First-principles data

[r2SCAN] CuHfTiS4 (#74): μ0M = 0.006 T, spin polarisation P(EF) = -2 %
[r²SCAN shifted to the HSE06 gap] SnB4S7 (Pmn21): refractive index for 589 nm light polarised parallel to the a-axis = 2.88, real part of the refractive index for E ∥ b at 589 nm = 2.81, refractive index along the c axis at 589 nm = 2.74